Calculated properties

ZnNi3S4 [P-43m] was studied in PBEsol, where its cell volume per atom equals 15.8 Å³ per atom.